At the LAK on r2SCAN geometries level, an O atom (bonded to 1 Ga and 1 Zn; to 1 In, 1 Ga and 1 Zn without the defect; 2.34 Å from the defect) at interstitial H (charge -1; as a hydroxyl; nearest metals Ga at 2.5 Å, In at 2.8 Å, Zn at 3.1 Å, Ga at 3.2 Å and Zn at 5.4 Å) in InGaZnO4 (amorphous, low density, 5.24 g/cm³) (remark: such values missed their lab check; a learned potential made the glass; it may ionize in a larger cell; metals trap two of the electrons, and in HSE06 such forms are almost never as stable as charge +1; includes a lasting rearrangement of the glass) shows a quadrupole coupling C_Q of ¹⁷O of 4.47 MHz.